{"formula": "Sc-Al compound Sc5Al3", "sg": "P4/mmm, no. 123", "case": "(110) face, 4.4 Å thick", "xc": "HSE06", "remark": "doubtful: it includes the strain energy of another functional's geometry", "surface energy [J/m2]": 1.27}
{"formula": "Au2Rb2SeTe", "sg": "Amm2, no. 38", "case": "(010) face, 10.5 Å thick", "xc": "SG4", "remark": "doubtful: it includes the strain energy of another functional's geometry", "surface energy [J/m2]": 0.13}
{"formula": "Pt-Ag compound Pt6Ag5", "sg": "C2/m, no. 12", "case": "(100) face, 22.1 Å thick", "xc": "vdW-DF-C09", "remark": "doubtful: it includes the strain energy of another functional's geometry", "surface energy [J/m2]": 2.34}
{"formula": "indium tin selenide (In2SnSe)", "sg": "I-42d, no. 122", "case": "(110) face, 6.7 Å thick", "xc": "r²SCAN", "surface energy [J/m2]": 0.42}
{"formula": "full-Heusler AuBa2Sb", "case": "(110) face, 8.6 Å thick", "xc": "HSE06", "surface energy [J/m2]": 0.47}
{"formula": "CdPb2SeTe2", "sg": "C2/m, no. 12", "case": "(110) face, 4.2 Å thick", "xc": "HSE06", "surface energy [J/m2]": 0.18}
{"formula": "barium palladium germanide (BaPdGe3)", "sg": "I4mm, no. 107", "case": "(100) face, 9.1 Å thick", "xc": "r2SCAN+SOC", "surface energy [J/m2]": 0.74}
{"formula": "In2PAs", "sg": "Cm", "case": "(010) surface, 10.6 Å film", "xc": "PBEsol", "surface energy [J/m2]": 0.61}
{"formula": "Ru2NiCu", "sg": "P4/mmm", "case": "(110) surface, 7.2 Å film", "xc": "r2SCAN+rVV10", "surface energy [J/m2]": 3.03}
{"formula": "InAg2BS4", "sg": "I-4, no. 82", "case": "(100) face, 8.3 Å thick", "xc": "r²SCAN", "surface energy [J/m2]": 0.70}
{"formula": "Y-Cu-Ga compound YCu3Ga2", "sg": "P63/mmc, no. 194", "case": "(10-10) face, 10.6 Å thick", "xc": "r2SCAN+rVV10", "surface energy [J/m2]": 1.87}
{"formula": "Pt5Al", "sg": "P-62m", "case": "(10-10) surface, 16.6 Å film", "xc": "WC", "remark": "doubtful: it includes the strain energy of another functional's geometry", "surface energy [J/m2]": 2.37}
{"formula": "Sc-Pt-Zn compound Sc2Pt5Zn", "sg": "Pbam, no. 55", "case": "(100) face, 8.3 Å thick", "xc": "r²SCAN", "surface energy [J/m2]": 2.06}
{"formula": "Co-Zn compound Co3Zn", "sg": "P-6m2, no. 187", "case": "(11-20) face, 6.3 Å thick", "xc": "HSE12s", "remark": "doubtful: it includes the strain energy of another functional's geometry", "surface energy [J/m2]": 0.97}
{"formula": "MoPd2", "sg": "R-3m", "case": "(10-11) surface, 11.9 Å film", "xc": "OFR2", "remark": "doubtful: it includes the strain energy of another functional's geometry", "surface energy [J/m2]": 1.91}
{"formula": "scandium chromium germanide (ScCr6Ge6)", "sg": "P6/mmm, no. 191", "case": "(10-11) face, 11.5 Å thick", "xc": "SevenNet-l3i5 (machine-learned potential)", "surface energy [J/m2]": 1.62}
{"formula": "In-Au-Cu-Bi compound InAuCuBi", "sg": "P3m1, no. 156", "case": "(11-20) face, 4.3 Å thick", "xc": "LDA", "remark": "doubtful: it includes the strain energy of another functional's geometry", "surface energy [J/m2]": 0.83}
{"formula": "Mg-Zr-Mo compound MgZr2Mo", "sg": "P4/mmm, no. 123", "case": "(110) face, 4.8 Å thick", "xc": "r²SCAN", "surface energy [J/m2]": 1.62}
{"formula": "Nb-Au-Ag compound NbAu4Ag", "sg": "P4/mmm, no. 123", "case": "(110) face, 6.1 Å thick", "xc": "HSE06", "remark": "doubtful: it includes the strain energy of another functional's geometry", "surface energy [J/m2]": 1.27}
{"formula": "Ti6GaC", "sg": "R-3", "case": "(11-20) surface, 11.6 Å film", "xc": "PBEsol", "surface energy [J/m2]": 2.17}
{"formula": "Ni2Pd4Ge2Si", "sg": "Amm2, no. 38", "case": "(010) face, 21.7 Å thick", "xc": "HISS", "remark": "doubtful: it includes the strain energy of another functional's geometry", "surface energy [J/m2]": 1.75}
{"formula": "AgCuIn2S4", "sg": "I-42m", "case": "(100) surface, 5.6 Å film", "xc": "r²SCAN", "surface energy [J/m2]": 0.59}
{"formula": "NpAs2", "sg": "P4/nmm", "case": "(100) surface, 9.8 Å film", "xc": "PBEsol", "surface energy [J/m2]": 1.46}
{"formula": "La-Ni-Ga compound LaNiGa", "sg": "P63/mmc, no. 194", "case": "(11-20) face, 6.4 Å thick", "xc": "PET-OMat-S (machine-learned potential)", "surface energy [J/m2]": 1.10}
{"formula": "zirconium molybdenum silicide (ZrMoSi)", "sg": "Pnma, no. 62", "case": "(010) face, 3.5 Å thick", "xc": "PET-OMat-S (machine-learned potential)", "surface energy [J/m2]": 2.27}
{"formula": "Y-Sc-Au-Ag compound YScAuAg", "sg": "P4mm, no. 99", "case": "(110) face, 4.9 Å thick", "xc": "PET-OMAD-S (machine-learned potential)", "surface energy [J/m2]": 1.00}
{"formula": "Sr-La-Ag-In compound SrLaAgIn", "sg": "F-43m, no. 216", "case": "(110) face, 5.5 Å thick", "xc": "r2SCAN+SOC", "remark": "doubtful: it includes the strain energy of another functional's geometry", "surface energy [J/m2]": 0.61}
{"formula": "Ba-Ag-Zn compound BaAg2Zn2", "sg": "I4/mmm, no. 139", "case": "(100) face, 9.4 Å thick", "xc": "HSE06", "remark": "doubtful: it includes the strain energy of another functional's geometry", "surface energy [J/m2]": 0.62}
{"formula": "Sc-Zn-Ga compound Sc3Zn7Ga2", "sg": "C2/m, no. 12", "case": "(100) face, 12.7 Å thick", "xc": "HSEsol", "remark": "doubtful: it includes the strain energy of another functional's geometry", "surface energy [J/m2]": 1.23}
{"formula": "Ag-Cu compound AgCu3", "sg": "P4/mmm, no. 123", "case": "(110) face, 9.5 Å thick", "xc": "PBEsol", "surface energy [J/m2]": 1.50}
{"formula": "Al2GaPSb2", "sg": "Cm, no. 8", "case": "(010) face, 4.2 Å thick", "xc": "r²SCAN", "surface energy [J/m2]": 0.55}
{"formula": "yttrium germanide (YGe)", "sg": "I41/amd, no. 141", "case": "(001) face, 16.0 Å thick", "xc": "LDA", "remark": "doubtful: it includes the strain energy of another functional's geometry", "surface energy [J/m2]": 1.10}